Calculated properties

orthorhombic Yb3Hf2O7 (Cmc21, No. 36) | hybrid DFT (HSE06) | heat of formation: -3.3 eV per atom
orthorhombic LuBiO3 (Cmc21, No. 36) | r2SCANh | net spin moment: 0.0 μB per atom